DFT results

K3NbTe4 (I-43m) by r²SCAN+rVV10 => asymmetry parameter of the electric field gradient at Te 0.00
Sn3Pd4Sc2 (P-3m1) by r2SCAN => mean Bader effective charge Q_B of Sc 1.60 e, mean Bader effective charge Q_B of Pd -0.84 e, mean Bader effective charge Q_B of Sn 0.06 e
NpCdK2Se4 (P2/m) by r²SCAN+rVV10 => E_hull 23 meV atom⁻¹, crystal binding energy relative to isolated atoms 3.75 eV atom⁻¹, crystallographic density D_x 5.46 g cm⁻³
TlRb3Te4 (Immm) by r²SCAN+rVV10 => Rb 4p PDOS per atom integrated over occupied states 6.0, mean energy of the filled rubidium 4p states measured from the valence band edge -11.24 eV, Tl 6s PDOS per atom integrated over occupied states 1.9, mean energy of the filled thallium 6s states measured from the valence band edge -5.16 eV, Tl 6p PDOS per atom integrated over occupied states 1.3, Te 5s PDOS per atom integrated over occupied states 1.8